Simulation summary

| Compound | Space group | Functional | Energy relative to the composition-weighted average of AgInNI and AuInNI in their I212121 forms [meV/atom] |
|---|---|---|---|
| AgAuIn2N2I2 | No. 5 | PET-MAD-S 1.6 (machine-learned potential) | -6.958 |